Calculated properties

At the TM level, ordered Mo₀.₅W₁.₅IrCu (#21) shows a density of states within about 0.4 eV of the Fermi energy of 0.918 states/eV per atom.

According to DFT-r2SCAN, In₂AlBAs₄ (#38) (+1.5% biaxial strain parallel to (001)) (remark: without LO-TO splitting) has an ω_max(Γ) of 510 1/cm.

According to HSE06+BSE, Na2AlInH8 (Amm2) has a lowest direct exciton binding energy of 0.831 eV, a photon energy of the first optically allowed exciton resonance of 5.072 eV and an index of refraction at 589 nm (excitons included) of 1.961.

At the PBEsol+D3(BJ) level, BaSrZnSeO₆ (#216) shows an atomic volume of 11.8 Å³/atom.

At the HSEsol level, ordered Mg₀.₂₅Cd₀.₇₅Te₀.₇₅S₀.₂₅ (#8) shows a conduction-band effective mass of 0.14 m_0.

At the DFT (LDA) level, TiCuAl (#194) (remark: without LO-TO splitting) shows an ω_max(Γ) of 375 1/cm.

At the PBEsol+D3 level, K₂HOCl (#11) shows a calculated band gap of 3.98 eV.

At the OFR2 level, TaNb₂WP₄ (#25) shows a formation energy of -0.87 eV atom⁻¹.

At the DFT-r2SCAN level, InGa2BP4 (R3m) (-0.5% biaxial strain in the (0001) plane) shows an ε_⊥ (normal to the (0001) plane) of 0.209 %.

At the SevenNet-0 (machine-learned potential) level, ordered Sr₀.₅Ca₀.₅AuGa (#164) shows a lowest ω_opt(Γ) (< 0 if imaginary) of 42.07 1/cm.

According to DFT-HSE06, Li₂HgSiS₂Se₂ (#5) has a calculated band gap of 2.48 eV.

At the DFT-PBEsol level, ordered Mg₀.₄Zn₀.₆Se₀.₈Te₀.₂ (#44) (under 2 GPa) shows an atomic volume of 24.1 Å³/atom.

According to DFT-HSE06, Sc₃Cu₃SiGe₂ (#189) has an atomic volume of 16.1 Å³/atom.

At the PET-OMat-S (machine-learned potential) level, AlBN₂ (#115) (under 7.5 GPa) shows a lattice thermal conductivity at room temperature, averaged over x, y and z of 142.7 W m⁻¹ K⁻¹, a κ_L (⊥ c, 300 K) of 162.8 W m⁻¹ K⁻¹, a c-axis component of the lattice thermal conductivity tensor at room temperature of 102.4 W m⁻¹ K⁻¹ and an average κ_L at room temperature (isotopically pure) of 146.8 W m⁻¹ K⁻¹.

According to DFT-PBEsol, Ti₂Zr₃WC₃ (#156) (constrained to the Ti₂Ta₃WC₃ lattice) has a density of states within about 0.2 eV of the Fermi energy of 0.848 states/eV per atom.

At the DFT-PBEsol level, CsRbCdCa₂O₄ (#8) shows an atomic volume of 19.6 Å³/atom.